PBEsol gives La2AuZn in P4/mmm a computed E_g of 0.0 eV.

EAM (force field) gives monoclinic FeNi₄ intermetallic in C2/m (uniaxial [100] strain of +0.8%) an atomic volume of 11 Å³ per atom.